vdW-DF-C09 run on Cu-Al compound Cu2Al3 [P-3m1], Sn_Cu, 1 of 12 replaced (remark: doubtful: it includes the strain energy of another functional's geometry) finished: substitutional energy = 2.29 eV
r2SCAN+D3(BJ) run on Zr3NbTe8 [R-3m], Ta substituting for Nb, 1 in 4 finished: substitutional energy = 0.24 eV
r2SCAN+rVV10 run on NbS (niobium monosulfide) [P3m1], Ni_Nb, 1 of 18 replaced finished: substitutional energy = 0.88 eV
mBEEF run on fcc platinum, Sn_Pt, 1 of 27 replaced (remark: doubtful) finished: substitutional energy = -1.50 eV